Calculated properties

MgF2 in Pbcn; diffusion Monte Carlo on cohesion (with LDA's fixed nodes, against r2SCAN); DMC correction to the cohesive energy 0.03 eV/atom
CrFeNi2 in P4/mmm; DFT (r2SCAN); mass density 8.19 g/cc; signed distance to the hull of all other phases (positive above) 83 meV atom⁻¹; cohesive energy 4.37 eV/atom; total density of states (TDOS) at EF 0.48 per eV per atom